Calculated properties

Within r2SCAN meta-GGA, BeZrN2 (P3m1) is found to have a density of 5.00 g/cm³, an energy above competing phases of 192 meV/atom and a cohesive energy of 6.14 eV/atom.

Within HSE06 hybrid DFT, HgPb<sub>2</sub>Br<sub>6</sub> (C2/m) is found to have a theoretical least direct gap of 3.21 eV.

SnThAs (P4/nmm) was studied in r2SCAN+rVV10, where its width of the hyperbolic range of photon energy equals 0.00 eV, its chroma C* equals 6, its lightness L* equals 76, its redness a* equals -6, its yellowness b* equals 2 and its least plasma energy over polarisations equals 4.88 eV.

Within HSE06 hybrid DFT, CuSr<sub>2</sub>SbBr<sub>2</sub> (R3m) is found to have a theoretical band gap of 1.46 eV.

Within r2SCAN meta-GGA, TiCs<sub>2</sub>P<sub>2</sub> (Ibam) is found to have a net moment of 0.00 μB per atom.

Within HSE06 hybrid DFT, monoclinic BaBiO3 (C2/m) is found to have a theoretical band gap of 0.68 eV.

Within r2SCAN+rVV10, ZrGe<sub>2</sub>O<sub>6</sub> (P-31m) is found to have a net moment of 0.00 μB per atom.

Within DFT (PBEsol), ordered Mg<sub>0.5</sub>Cd<sub>0.5</sub> (Pmma) is found to have a resistivity at 300 K of 6.4 μΩ cm.

Within HSE06 hybrid DFT, GaKSbH (P3m1) is found to have a volume of 25.0 Å³ per atom.

Within r2SCAN, for the best-conducting or the mean polarisation, PdLi (P-6m2) (wavelength: 633, thickness: 10) is found to have an energy of the lowest plasmon for the best-conducting or the mean polarisation of 7.57 eV.

Within r2SCAN+rVV10, Rb2TlSbSe3 (P213) is found to have an energy of formation of -0.89 eV per atom.

Within rev-vdW-DF2, Rb3I2 (R-3m) is found to have an energy of formation of -1.19 eV per atom.